oxygen on Ru(0001) at +9% strain by r²SCAN (VASP, free layers: 3, layers: 6) -> O adsorption energy at 1/4 ML -3.63 eV, upright O vibration at 1/4 ML 374 cm⁻¹
oxygen on Re(0001) at +2% strain by the mean of r²SCAN and BEEF-vdW -> O adsorption energy at 1/4 ML -3.70 eV, O adsorption energy from 1/4 to 1/2 ML -3.56 eV, change in work function at 1/4 ML 0.09 eV, energy of swapping the top two layers under oxygen 0.00 eV/atom